Computed values

| Compound | System | Functional | Remark | Peak total electron-impact ionisation cross-section [Å²] | Electron energy at the peak of the ionisation cross section [eV] |
|---|---|---|---|---|---|
| gaseous AsFBr2 | name: dibromofluoroarsine | binary-encounter-Bethe (BEB) theory on Hartree-Fock orbitals with an ωB97M-V threshold | not checked against measurements | 11.5 | 69 |
| gaseous Ni(CO)3(N2) | name: tricarbonyl(dinitrogen)nickel | binary-encounter-Bethe (BEB) theory on Hartree-Fock orbitals with an ωB97M-V threshold | not checked against measurements; its ionization threshold is unsure; Hartree-Fock's electronic state may differ from DFT's | 13.4 | 108 |